[r²SCAN] BaGe6/Si(001) contact: interface energy E_int = 0.389 J m-2
[r2SCAN+rVV10 with HSE06 band edges] Ca2AsI(0001) on InP(111)A, coincidence cell 3: valence band offset E_v(Ca2AsI) − E_v(InP) = 0.984 eV, conduction band offset E_c(Ca2AsI) − E_c(InP) = 1.71 eV
[r2SCAN+rVV10] hexagonal C(0001) deposited on CdTe(110) (remark: this method failed a lab check: work of separation): work of separation = 0.202 J m-2
[a dielectric-dependent hybrid + SOC] β-Al0.25In0.5Ga1.25O3/β-Al0.75In0.5Ga0.75O3 heterojunction grown on β-Al0.25In0.5Ga1.25O3(001): conduction band offset E_c(β-Al0.75In0.5Ga0.75O3) − E_c(β-Al0.25In0.5Ga1.25O3) = 0.188 eV, computed band gap E_g of β-Al0.25In0.5Ga1.25O3 = 4.53 eV, computed band gap E_g of β-Al0.75In0.5Ga0.75O3 = 4.84 eV
[r²SCAN] Al with Mg in solid solution (750 K): grain boundary segregation free energy = -0.314 eV, segregation energy at the most favorable site = -0.421 eV, volume misfit of the solute atom = 5.55 Å3
[r2SCAN+rVV10] Ga2AsP(100) [zincblende (110)] deposited on Ag2O(110): work of separation = 1.81 J m-2, shortest interfacial contact distance = 1.86 Å, dipole potential step across the interface = 0.631 eV
[r2SCAN+rVV10] monolayer InSe on TaSe2: W_ad (unrelaxed) = 0.245 J m-2, sheet-to-surface distance = 3.41 Å, contact work function = 5.62 eV, vacuum level with the sheet relative to that without it = -0.153 eV
[r2SCAN+rVV10 with HSE06 band edges] P31c Si3N4(10-10) on P-3m1 MgO2H2(0001): valence band offset E_v(Si3N4) − E_v(MgO2H2) = 3.01 eV, conduction band offset E_c(Si3N4) − E_c(MgO2H2) = 2.61 eV